Computed values

[GGA-PBEsol] AuBi (P63/mmc), (10-10) surface, 4.0 Å film: D(E) averaged from about 0.2 eV below to about 0.2 eV above EF = 0.279 states/eV per atom
[r²SCAN] IrRuScTa (F-43m), neutral Ru-on-Sc antisite defect, 32 atoms/cell: D(E) averaged from about 0.4 eV below to about 0.4 eV above EF = 0.638 states/eV per atom
[DD-r2SCANH] Ca5Ge3O11 (P-1), Bi substituting for Ge (site 3 of 3), 1 in 6 (remark: doubtful): calculated width of the largest electronic gap close to EF = 3.636 eV
[HSE06] MnPd3Al4 (P4/mmm), (110) surface, 10.5 Å film: calculated bandgap energy = 0.00 eV
[r2SCAN+rVV10] LiSO3F (C2/m): mean layer spacing = 4.645 Å
[r²SCAN] GeSiTi (Fdd2): average volume per atom = 14.9 Å³/atom
[r²SCAN] BaHgNaSb (F-43m), neutral Ba vacancy, 32 atoms/cell: mean radial displacement of the defect's first coordination shell (positive outward) = -0.560 Å, largest host-atom relaxation distance = 1.051 Å
[DD-r2SCANH] GeN4Si2 (P21/m): calculated width of the largest electronic gap close to EF = 6.107 eV, calculated energy gap between occupied and unoccupied states = 6.107 eV
[r²SCAN] GeSe3Sn2 (P3m1): enthalpy of formation = -0.32 eV atom⁻¹
[r²SCAN] Sr3Zn2Sn2 (Immm), (010) surface, 12.0 Å film: nearest-neighbor distance averaged over all atoms = 2.920 Å, distance between the top and bottom atomic planes of the slab = 9.852 Å, shortest interatomic distance = 2.409 Å
[HSE03] CrMoTa4(110) surface (P4/mmm), film 6.7 angstroms in thickness (remark: doubtful: it includes the strain energy of another functional's geometry): surface energy γ = 2.88 J m-2
[HSE06+D3(BJ)] LiO8 (P-1), Ca at the Li position, substitution level 1/4 (remark: doubtful: a missing or small moment may come from starting with too little spin, or none): substitutional energy = -3.06 eV
[r²SCAN] Pd3PtGe2 (C2/c), Si substituting for Ge, 1 in 8: substitutional energy = -0.53 eV
[PET-OMat-S (machine-learned potential)] BaGeIr (P213), Cs at the Ba position, substitution level 1/8: substitutional energy = 1.99 eV
[LDA (VWN)] CuInPd4 (C2/m): D(E) averaged from about 0.2 eV below to about 0.2 eV above EF = 0.450 states/eV per atom
[r²SCAN] AlB2-type B2Ta (P6/mmm), P at the B position, substitution level 1/16: cell parameter a = 3.122 Å, unit-cell parameter c = 3.366 Å, avg. dopant–NN distance (3 neighbors) = 1.911 Å, ΔV_atom/V_atom = 3.898 %